## dissociative electron ionisation of an isolated BCl(NH2)2 molecule into B(NH2)2⁺, atomic chlorine and 2 outgoing electrons
PBE0-D3(BJ)//ωB97X-D3(BJ) results
remark: not checked against measurements
thermochemical threshold energy at 0 K: 11.11 eV

## gas-phase dissociative ionization e⁻ + WO2H(OiPr) → WO2H + OiPr⁺ (rearranged) + 2 e⁻
B2GP-PLYP-D3(BJ)//ωB97X-D3(BJ) results
remark: not checked against measurements
thermochemical threshold energy at 0 K: 10.90 eV

## O⁻ production by DEA to gas-phase OCH3 with CH3 as the neutral fragment, parent molecule: methoxy radical
CCSD(T)//ωB97X-D3(BJ) results
remark: not checked against measurements
thermochemical threshold energy at 0 K: 2.37 eV

## dissociative attachment process e + MoCl2I → I + MoCl2⁻ in the gas phase
ωB97M-V//ωB97X-D3(BJ) results
remark: not checked against measurements
thermochemical threshold energy at 0 K: 0.14 eV